compound & symmetry & case & functional & remark & result \\
\hline
AgPdO2 & P2/m & holes & r2SCAN with spin–orbit coupling & The undoped crystal's own electrons and holes change the coefficient by 10 μV/K or more up to 10¹⁸ per cm³ at 300 K, up to 10²⁰ at 600 K and up to 10²¹ at 900 K, and the second set's often at heavier doping and lower temperature too. Those values, of which some even have their sign reversed, hang on the gap, and on giving electrons and holes the same relaxation time. r2SCAN usually makes a gap too narrow. HSE06 gives these bands a gap of 1.23 eV & Seebeck coefficient at 300 K (doping 1e+18 per cm³) 223 μV/K; Seebeck coefficient at 300 K (doping 1e+19 per cm³) 404 μV/K; Seebeck coefficient at 300 K (doping 1e+20 per cm³) 223 μV/K; Seebeck coefficient at 300 K (doping 1e+21 per cm³) 74 μV/K \\
V2O5 & C2/m & holes & r2SCAN with spin–orbit coupling & - & Seebeck coefficient at 300 K (doping 1e+18 per cm³) 740 μV/K; Seebeck coefficient at 300 K (doping 1e+19 per cm³) 542 μV/K; Seebeck coefficient at 300 K (doping 1e+20 per cm³) 345 μV/K; Seebeck coefficient at 300 K (doping 1e+21 per cm³) 162 μV/K \\
Al$_2$GeSe & No. 122 & electrons & r2SCAN with spin–orbit coupling & - & Seebeck coefficient at 300 K (doping 1e+18 per cm³) -441 μV/K; Seebeck coefficient at 300 K (doping 1e+19 per cm³) -250 μV/K; Seebeck coefficient at 300 K (doping 1e+20 per cm³) -102 μV/K; Seebeck coefficient at 300 K (doping 1e+21 per cm³) -28 μV/K \\
BiNbO4 & Pnna & electrons & HSE06 with spin–orbit coupling & - & Seebeck coefficient at 300 K (doping 1e+18 per cm³) -632 μV/K; Seebeck coefficient at 300 K (doping 1e+19 per cm³) -435 μV/K; Seebeck coefficient at 300 K (doping 1e+20 per cm³) -249 μV/K; Seebeck coefficient at 300 K (doping 1e+21 per cm³) -101 μV/K \\
HgCd$_2$O$_3$ & No. 44 & electrons & r2SCAN with spin–orbit coupling & The undoped crystal's own electrons and holes change the coefficient by 10 μV/K or more up to 10¹⁹ per cm³ at 300 K, up to 10¹⁹ at 600 K and up to 10²⁰ at 900 K, and the second set's often at heavier doping and lower temperature too. Those values hang on the gap, and on giving electrons and holes the same relaxation time. r2SCAN usually makes a gap too narrow. HSE06 gives these bands a gap of 0.29 eV & Seebeck coefficient at 300 K (doping 1e+18 per cm³) -97 μV/K; Seebeck coefficient at 300 K (doping 1e+19 per cm³) -122 μV/K; Seebeck coefficient at 300 K (doping 1e+20 per cm³) -44 μV/K \\
BaScS2F & P4/mmm & electrons & r2SCAN with spin–orbit coupling & - & Seebeck coefficient at 300 K (doping 1e+18 per cm³) -430 μV/K; Seebeck coefficient at 300 K (doping 1e+19 per cm³) -238 μV/K; Seebeck coefficient at 300 K (doping 1e+20 per cm³) -85 μV/K; Seebeck coefficient at 300 K (doping 1e+21 per cm³) -24 μV/K \\
La2O(CN2)2 & C2/c & electrons & HSE06 with spin–orbit coupling & - & Seebeck coefficient at 300 K (doping 1e+18 per cm³) -583 μV/K; Seebeck coefficient at 300 K (doping 1e+19 per cm³) -385 μV/K; Seebeck coefficient at 300 K (doping 1e+20 per cm³) -199 μV/K; Seebeck coefficient at 300 K (doping 1e+21 per cm³) -68 μV/K \\
Cs$_3$As$_2$Cl$_9$ & No. 164 & electrons & HSE06 with spin–orbit coupling & - & Seebeck coefficient at 300 K (doping 1e+18 per cm³) -593 μV/K; Seebeck coefficient at 300 K (doping 1e+19 per cm³) -396 μV/K; Seebeck coefficient at 300 K (doping 1e+20 per cm³) -204 μV/K; Seebeck coefficient at 300 K (doping 1e+21 per cm³) -52 μV/K \\
Na$_3$MoO$_3$N & No. 31 & electrons & r2SCAN with spin–orbit coupling & - & Seebeck coefficient at 300 K (doping 1e+18 per cm³) -672 μV/K; Seebeck coefficient at 300 K (doping 1e+19 per cm³) -476 μV/K; Seebeck coefficient at 300 K (doping 1e+20 per cm³) -290 μV/K; Seebeck coefficient at 300 K (doping 1e+21 per cm³) -137 μV/K \\
CaSnF$_6$ & No. 148 & holes & r2SCAN with spin–orbit coupling & The holes are so heavy that they may hop rather than move in bands, which the calculation assumes & Seebeck coefficient at 300 K (doping 1e+18 per cm³) 878 μV/K; Seebeck coefficient at 300 K (doping 1e+19 per cm³) 679 μV/K; Seebeck coefficient at 300 K (doping 1e+20 per cm³) 481 μV/K; Seebeck coefficient at 300 K (doping 1e+21 per cm³) 284 μV/K \\
Cs$_2$NaAl$_3$F$_{12}$ & No. 166 & holes & HSE06 with spin–orbit coupling & The holes are so heavy that they may hop rather than move in bands, which the calculation assumes & Seebeck coefficient at 300 K (doping 1e+18 per cm³) 829 μV/K; Seebeck coefficient at 300 K (doping 1e+19 per cm³) 630 μV/K; Seebeck coefficient at 300 K (doping 1e+20 per cm³) 432 μV/K; Seebeck coefficient at 300 K (doping 1e+21 per cm³) 232 μV/K \\
NaCu$_2$NbS$_4$ & No. 40 & electrons & HSE06 with spin–orbit coupling & - & Seebeck coefficient at 300 K (doping 1e+18 per cm³) -611 μV/K; Seebeck coefficient at 300 K (doping 1e+19 per cm³) -413 μV/K; Seebeck coefficient at 300 K (doping 1e+20 per cm³) -218 μV/K; Seebeck coefficient at 300 K (doping 1e+21 per cm³) -83 μV/K \\
Pt$_5$PbSi & No. 123 & holes & r2SCAN with spin–orbit coupling & The undoped crystal's own electrons and holes change the coefficient by 10 μV/K or more up to 10²¹ per cm³ at 300 K, up to 10²¹ at 600 K and up to 10²¹ at 900 K, and the second set's often at heavier doping and lower temperature too. Those values, of which some even have their sign reversed, hang on the overlap, and on giving electrons and holes the same relaxation time. HSE06 gives these bands no gap & Seebeck coefficient at 300 K (doping 1e+18 per cm³) -5 μV/K; Seebeck coefficient at 300 K (doping 1e+19 per cm³) -5 μV/K; Seebeck coefficient at 300 K (doping 1e+20 per cm³) -5 μV/K; Seebeck coefficient at 300 K (doping 1e+21 per cm³) -2 μV/K \\
YBi(PO$_4$)$_2$ & No. 119 & holes & HSE06 with spin–orbit coupling & - & Seebeck coefficient at 300 K (doping 1e+18 per cm³) 590 μV/K; Seebeck coefficient at 300 K (doping 1e+19 per cm³) 393 μV/K; Seebeck coefficient at 300 K (doping 1e+20 per cm³) 206 μV/K; Seebeck coefficient at 300 K (doping 1e+21 per cm³) 57 μV/K \\
K$_4$I$_2$O$_9$ & No. 194 & holes & r2SCAN with spin–orbit coupling & The holes are so heavy that they may hop rather than move in bands, which the calculation assumes & Seebeck coefficient at 300 K (doping 1e+18 per cm³) 687 μV/K; Seebeck coefficient at 300 K (doping 1e+19 per cm³) 488 μV/K; Seebeck coefficient at 300 K (doping 1e+20 per cm³) 291 μV/K; Seebeck coefficient at 300 K (doping 1e+21 per cm³) 99 μV/K \\
LiY3Si2O8F2 & C2/c & electrons & r2SCAN with spin–orbit coupling & - & Seebeck coefficient at 300 K (doping 1e+18 per cm³) -480 μV/K; Seebeck coefficient at 300 K (doping 1e+19 per cm³) -286 μV/K; Seebeck coefficient at 300 K (doping 1e+20 per cm³) -117 μV/K; Seebeck coefficient at 300 K (doping 1e+21 per cm³) -43 μV/K \\
alpha-BaB$_2$O$_4$ & - & holes & HSE06 with spin–orbit coupling & - & Seebeck coefficient at 300 K (doping 1e+18 per cm³) 714 μV/K; Seebeck coefficient at 300 K (doping 1e+19 per cm³) 515 μV/K; Seebeck coefficient at 300 K (doping 1e+20 per cm³) 316 μV/K; Seebeck coefficient at 300 K (doping 1e+21 per cm³) 112 μV/K \\
ScCuGe & No. 189 & electrons & HSE06 with spin–orbit coupling & - & Seebeck coefficient at 300 K (doping 1e+18 per cm³) -15 μV/K; Seebeck coefficient at 300 K (doping 1e+19 per cm³) -15 μV/K; Seebeck coefficient at 300 K (doping 1e+20 per cm³) -15 μV/K; Seebeck coefficient at 300 K (doping 1e+21 per cm³) -4 μV/K \\
Ca$_4$ZnO$_5$ & No. 79 & holes & HSE06 with spin–orbit coupling & - & Seebeck coefficient at 300 K (doping 1e+18 per cm³) 797 μV/K; Seebeck coefficient at 300 K (doping 1e+19 per cm³) 598 μV/K; Seebeck coefficient at 300 K (doping 1e+20 per cm³) 400 μV/K; Seebeck coefficient at 300 K (doping 1e+21 per cm³) 200 μV/K \\
AgSnSbS$_4$ & No. 74 & holes & HSE06 with spin–orbit coupling & - & Seebeck coefficient at 300 K (doping 1e+18 per cm³) 646 μV/K; Seebeck coefficient at 300 K (doping 1e+19 per cm³) 448 μV/K; Seebeck coefficient at 300 K (doping 1e+20 per cm³) 254 μV/K; Seebeck coefficient at 300 K (doping 1e+21 per cm³) 92 μV/K \\
CaLa$_2$Te$_4$ & No. 122 & holes & HSE06 with spin–orbit coupling & - & Seebeck coefficient at 300 K (doping 1e+18 per cm³) 454 μV/K; Seebeck coefficient at 300 K (doping 1e+19 per cm³) 259 μV/K; Seebeck coefficient at 300 K (doping 1e+20 per cm³) 103 μV/K; Seebeck coefficient at 300 K (doping 1e+21 per cm³) 42 μV/K \\
Sr3Ta6Si4O26 & P-62m & holes & HSE06 with spin–orbit coupling & The holes are so heavy that they may hop rather than move in bands, which the calculation assumes & Seebeck coefficient at 300 K (doping 1e+18 per cm³) 788 μV/K; Seebeck coefficient at 300 K (doping 1e+19 per cm³) 589 μV/K; Seebeck coefficient at 300 K (doping 1e+20 per cm³) 390 μV/K; Seebeck coefficient at 300 K (doping 1e+21 per cm³) 184 μV/K \\
RuMo$_2$Se$_4$ & No. 2 & electrons & r2SCAN with spin–orbit coupling & The undoped crystal's own electrons and holes change the coefficient by 10 μV/K or more up to 10¹⁸ per cm³ at 600 K and up to 10¹⁹ at 900 K, and the second set's often at heavier doping and lower temperature too. Those values hang on the gap, and on giving electrons and holes the same relaxation time. r2SCAN usually makes a gap too narrow. HSE06 gives these bands a gap of 0.85 eV & Seebeck coefficient at 300 K (doping 1e+18 per cm³) -500 μV/K; Seebeck coefficient at 300 K (doping 1e+19 per cm³) -306 μV/K; Seebeck coefficient at 300 K (doping 1e+20 per cm³) -139 μV/K; Seebeck coefficient at 300 K (doping 1e+21 per cm³) -59 μV/K \\
Ca$_2$Ta$_2$O$_7$ & No. 36 & electrons & r2SCAN with spin–orbit coupling & - & Seebeck coefficient at 300 K (doping 1e+18 per cm³) -484 μV/K; Seebeck coefficient at 300 K (doping 1e+19 per cm³) -290 μV/K; Seebeck coefficient at 300 K (doping 1e+20 per cm³) -116 μV/K; Seebeck coefficient at 300 K (doping 1e+21 per cm³) -20 μV/K \\